First-principles data

## gaseous MoI5, name: molybdenum pentaiodide
ωB97X-D3(BJ) results
ZPE correction: 0.105 eV
minimum harmonic frequency ω_min: 17 1/cm
maximum harmonic wavenumber ν̃_max: 311 1/cm

## splitting of CH2CO* into co-products CH2* and CO* on the (0001) face of cobalt
harmonic transition-state theory on RPBE//rev-vdW-DF2 results
log10 of the reverse rate constant in s⁻¹ at 300 °C, per site at unit coverages: 5.5
log10 of the reactive sticking probability at 300 °C: -1.5

## tetragonal (P42/nmc) HfO2 with Gd on 6.25% of the cation sites and compensating vacancies on 1.56% of the O sites, clamped to the polar phase's (001) plane at +2% biaxial strain, in its own lowest orientation, one quasi-random Hf30Gd2O63 cell
r2SCAN meta-GGA results
remark: not checked against measurements; the tetragonal cell is distorted, and is tetragonal only on average; 4f levels left out
calculated energy band gap (counting any defect levels): 4.99 eV

## gaseous AlMe2(iBu)⁺, doublet, cation of: isobutyldimethylaluminium
ωB97X-D3(BJ) results
shortest center-to-ligand Al-C distance: 1.921 Å
max. central atom-ligand distance d(Al-C): 2.215 Å
min ∠C-Al-C: 108 deg
θ_max(C–Al–C): 142 deg

## amorphous multicomponent oxide with In, Ga and Zn cations in a mole ratio of 10:1:1, O atom (bonded to 2 Ga and 1 Zn; 2.87 Å from the defect) at interstitial H (charge +1; as a hydroxyl; nearest metals Zn at 2.4 Å, In at 2.6 Å, Ga at 2.6 Å, In at 2.7 Å and In at 2.8 Å)
r2SCAN meta-GGA results
remark: not checked against measurements; a learned potential made the glass; without the cell's charged background, about 0.2 eV higher per unit of positive charge; with the core hole its sign may differ
O 1s binding energy shift without final-state effects, relative to the O average in the defect-free film: 0.42 eV
initial-state oxygen 1s core-electron binding energy minus that of the same atom without the defect: 0.00 eV

## the gas-phase dissociation YH2 → YH + H
ωB97M-V//ωB97X-D3(BJ) results
remark: not checked against measurements
BDE at 0 K: 2.58 eV

## CH3NH2 adsorbate on Ru/Si-terminated RuSi(110) in the CsCl structure
detailed balance with unit sticking on rev-vdW-DF2 results
remark: this method missed its lab check on binding energies
common logarithm of the desorption rate coefficient k_des in s⁻¹ at 200 °C: 5.3
common logarithm of the desorption rate coefficient k_des in s⁻¹ at 300 °C: 7.3
common logarithm of the desorption rate coefficient k_des in s⁻¹ at 400 °C: 8.6

## 4H-silicon carbide (P6_3mc, No. 186), W replacing C, 4H, C h-site, q = 0, off-site relaxed W, akin to an interstitial plus adjacent vacancy
r2SCAN meta-GGA results
distance r(W–Si) to the nearest Si (counting atoms neighbouring W or its initial position): 2.21 Å
stretching constant k(W–Si) for the nearest Si among atoms neighboring W or its starting site: 22.9 eV/Å²
interatomic distance from W to each of its 2nd to 3rd nearest Si among the neighbours of W and of its original site: 2.23 Å
spring constant for stretching between tungsten and each of the 2nd through 3rd closest silicon atoms adjacent to it or to its initial position: 18.9 eV/Å²
W–C distance for the 2 nearest C atoms among the neighbors of W and of its initial site: 2.35 Å
W–C stretching force constant for the 2 nearest C atoms among the neighbors of W and of its initial site: 6.5 eV/Å²

## oxygen interstitial defect in a-In-Zn-O, In/Zn = 1/3, at a site where it rests at charge 0 as a peroxide ion, with O bonded to Zn at 2.07 Å, In at 2.28 Å, In at 2.41 Å, and O bonded to Zn at 2.05 Å, Zn at 2.10 Å, In at 2.22 Å
DD-PBE0 results
remark: a learned potential made the glass; not checked against measurements, and a related check on crystals missed; a single hole may be bound too weakly; one site in one model; includes a lasting rearrangement of the glass
effective Hubbard correlation energy U of the defect: -0.19 eV

## the gas-phase reaction PdCp(allyl) + H2 → PdCpH + propene
PBE0-D3(BJ) results
absolute value of the TS imaginary frequency: 925 1/cm
r_TS(H-H, breaking): 1.514 Å
length of the Pd-C bond being cleaved at the first-order saddle point: 2.158 Å
length of the incipient C-H bond at the first-order saddle point: 1.788 Å
length of the incipient Pd-H bond at the first-order saddle point: 1.566 Å

## superlattice of alternating (001) layers of rock-salt MgO and BeO, alternating slabs 3 and 1 cation planes thick, cell and ions relaxed without stress, sp. gr. P21, pseudocubic axes ordered a ≤ b
PBEsol on r2SCAN+rVV10 geometries results
remark: not checked against measurements; functionals give different space groups
average magnesium Born charge along a: 1.98 e
average Born dynamical charge of Mg along b: 1.98 e
Born effective charge along c averaged over all Mg ions: 1.94 e
average beryllium Born charge along a: 1.65 e
average Born dynamical charge of Be along b: 1.89 e
Born effective charge along c averaged over all Be ions: 2.14 e

## isolated Cu atom on a suspended pristine GaS monolayer, in its adsorbed configuration
r2SCAN+rVV10 results
remark: this method missed its lab check
out-of-plane distance from the center plane of the sheet: 3.56 Å

## CsCl-type LaMg
PBEsol + Boltzmann transport with electron-phonon scattering results
remark: the same calculation in r2SCAN missed its lab check on Hall coefficients for a constant mean free path
ordinary low-field Hall coefficient R_H at 295 K (negative for electrons): -1.05 ×10⁻¹⁰ m³/C
lattice-scattering-limited Hall mobility at 295 K: 2.6 cm2/V·s

## monoclinic HfO2 (P21/c), interstitial F next to interstitial H, net spin 1 μB at charge +1 and 0 μB at charge 0
DD-r2SCAN results
total mass-weighted distortion ΔQ (+1/0): 3.69 amu^½ Å
largest atomic displacement between the +1 and 0 charge states: 0.30 Å

## BaCuBi (P6_3/mmc, No. 194), r2SCAN-optimized geometry
DFT (PBEsol) results
remark: without dispersion, so weakly bound layers or chains may lie too far apart; its Fermi surface is small, so slight doping could change this greatly; it has a gap, or nearly one, in some functional, so may be no metal
product of bulk resistivity and electron mean free path for current along a, with constant mean free path: 216 ×10⁻¹⁶ Ω m²
resistivity–mean free path product for transport along c, constant-λ approximation: 478 ×10⁻¹⁶ Ω m²
ρλ product (constant mean free path, from the direction-averaged conductivity): 264 ×10⁻¹⁶ Ω m²

## wurtzite zinc oxide (P6_3mc, No. 186)
optB88-vdW//rev-vdW-DF2 results
remark: not checked against measurements; has imaginary modes
formation energy per atom: -1.62 eV atom⁻¹
measured: formation enthalpy = -350.5 kJ/mol (hexagonal, 298 K)

## MgO (Fm-3m), N on O's site
DD-RSH-CAM results
remark: this method missed its lab check on levels
E_ZPL (electron capture, initial charge 0): 4.59 eV
relaxation energy for electron capture in charge state 0: 1.40 eV
⟨ħω⟩ (e⁻ capture, initial q = 0): 72 meV
lower bound to the Huang-Rhys S factor for electron capture at a centre in charge state 0: 19.5
classical barrier for electron capture by multiphonon emission at a center of charge 0: 1.82 eV
photoluminescence peak energy for radiative recombination of a conduction-band electron with the defect in charge state 0: 3.19 eV

## reaction cyclo[CH2CH2CH2CH2CH]* → cyclo[CH2CH2CH2CHCH]* + H* on Si-terminated NbSi2(10-12)
rev-vdW-DF2 results
remark: this method missed its lab check
activation energy from the adsorbed reactant: 1.12 eV

## tetragonal HfO2:In,Ta (P42/nmc, 6.25% In and 6.25% Ta relative to all cations), 0 GPa, Hf28In2Ta2O64 quasirandom supercell, single configuration
HSE06 on r2SCAN+rVV10 geometries results
remark: not checked against measurements
calculated energy band gap (counting any defect levels): 5.43 eV

## C-type dysprosium oxide, Zn interstitial defect, using elemental reference phases for the atomic chemical potentials
HSE06 hybrid DFT results
remark: a lower state may be missing; the guest's 4f shell is frozen; not checked against measurements
defect formation energy E^f for a mid-gap Fermi level: 1.83 eV
most stable charge state with the Fermi level at midgap: 2 e
energy of formation for net charge +2 with the electron chemical potential at the VBM: -3.64 eV
energy of formation for net charge 0 with the electron chemical potential at the VBM: 4.91 eV
energy of formation for net charge -1 with the electron chemical potential at the VBM: 9.74 eV
energy of formation for net charge -2 with the electron chemical potential at the VBM: 14.97 eV

## α-alumina (R-3c, No. 167), Pd replacing Al, N↑ − N↓ equivalent to 1 μB at q = -2 and 0 μB at q = -3
DD-r2SCAN results
remark: such values missed their lab check
relaxation energy in charge state -2, from the equilibrium geometry of charge state -3: 1.58 eV
Huang-Rhys parameter for charge state -2, from the relaxed geometry of charge state -3: 61
accepting-mode phonon energy ħΩ for charge state -2, along the -2/-3 configuration coordinate: 21 meV
relaxation energy in charge state -3, from the equilibrium geometry of charge state -2: 1.76 eV
Huang-Rhys parameter for charge state -3, from the relaxed geometry of charge state -2: 76
accepting-mode phonon energy ħΩ for charge state -3, along the -2/-3 configuration coordinate: 19 meV

## amorphous SiO2 with 4.1 OH per nm², reaction O-H* + HfCpCl3 → O-HfCl3* + CpH (HfCpCl3 = trichloro(cyclopentadienyl)hafnium), 1.45 nm² cell
r2SCAN+rVV10 results
remark: this method missed its lab check on barriers; one patch of a glass that a learned potential made; the reference surface relaxed to a lower form; the slab has a lower form
transition-state energy relative to the separated reactants: -0.02 eV

## gaseous ZrH3Cl, name: chlorotrihydridozirconium
ωB97M-V//ωB97X-D3(BJ) results
H 1s contribution to the hole orbital after ionisation without geometry relaxation: 62 %
Zr 4d contribution to the hole orbital after ionisation without geometry relaxation: 29 %
rms radius of the orbital vacated by ionization without geometry relaxation: 1.8 Å

## triniobium octabromide (R-3m, No. 166)
rev-vdW-DF2 results
remark: open d shells are described poorly without a U
minimum Br-Nb distance: 2.572 Å
nearest-neighbour Nb-Nb distance: 2.870 Å